Computed values

[r2SCAN+rVV10] bare m-HfO2(001) surface, etch step *Hf + *OH + HF(g) → *Hf-F + H2O(g) (HF turning OH into H2O; once the site has reacted with 1 HF), 1.06 nm² cell (remark: not checked against measurements; a lower path may exist; the surface is metastable, as it has a lower form): energy barrier from the adsorbed state = 0.66 eV, transition-state energy vs. reactants at infinite separation = -0.22 eV, E_a,rev (from the adsorbed products) = 0.65 eV
[HSE06-D3(BJ)//r2SCAN+rVV10 with a CCSD(T) cluster correction] α-cristobalite SiO2(101) with 4.9 single silanols per nm², etch step (*O)3Si(NH2) + H2O(g) → (*O)2Si(NH2)(OH) + *OH (H2O breaking the Si-O back bond), 1.63 nm² cell (remark: r2SCAN+rVV10 missed its lab check on barriers): activation energy E_a with respect to the adsorbed reactant state = 1.70 eV, relative TS energy (separated reactants = 0) = 1.18 eV, back-reaction barrier = 0.58 eV
[r2SCAN+rVV10] bare TiN(100), reaction Mo(C6H6)2 → C12H11Mo* + H* (by C-H scission, with the H going to the surface's N), 1.16 nm² cell (remark: this method missed its lab check on barriers): reaction barrier from the adsorbed state = 1.16 eV
[r2SCAN+rVV10] bare Ru(0001), reaction [C4H11O3P]* + Ru(PhEt)(Et-chd) → [C4H11O3P]Ru(PhEt)* + Et-chd (Ru(PhEt)(Et-chd) = (1-ethyl-1,4-cyclohexadiene)(ethylbenzene)ruthenium) at a full inhibitor layer of butylphosphonic acid (bound by BuPO3H2 → PC4H10O3* + ½ H2; 5.7 per nm²), 1.57 nm² cell (remark: not checked against measurements; crowded by its periodic images; from a constrained structure, not a true saddle; its electronic state is in doubt; the reference layer relaxed to a lower form): reaction barrier from the adsorbed state = 6.99 eV